- β-SiC, Y_C: DD-RSH-CAM r_min(Y–C), charge state q = +1 2.45 Å, magnitude of the Y displacement from its lattice site for defect charge +1 0.90 Å, r_min(Y–Si), charge state q = 0 2.45 Å, magnitude of the Y displacement from its lattice site for defect charge 0 0.96 Å